Within PET-OMat-S (machine-learned potential), a neutral vacant nitrogen site in cubic scandium nitride (32-atom cell, Sc-rich) is found to have an E_form of -0.5 eV. Neutral silicon on the carbon site in rhombohedral SiC (silicon carbide) (space group R3m) (under +2% of biaxial strain in the (111) plane, 54-atom cell, C-rich) was studied in MACE-MPA-0+D3(BJ) (machine-learned potential), where its E_form equals 4.0 eV.